DFT results

crystal & space group & functional & remark & result \\
\hline
Cu$_{2}$Nb$_{3}$ & I4/mmm & HISS & - & calculated energy gap 0.0 eV \\
TaLuAs$_{2}$ & P6$_{3}$/mmc & r²SCAN & - & V/N 20 Å³/atom \\
Au$_{2}$ScMg & P6$_{3}$/mmc & HSE & doubtful: it includes the strain energy of another functional's geometry & structural energy difference relative to the Fm$\bar{3}$m form 34.83 meV per atom \\
AuRb$_{4}$Cl$_{3}$ & Cmmm & r²SCAN & - & wavenumber of the lowest-lying optical phonon at the Brillouin zone centre (negative if imaginary) 31.31 1/cm; mean electronic dielectric constant ε$_{∞}$ 2.562; static refractive index n(0) averaged over directions 1.601 \\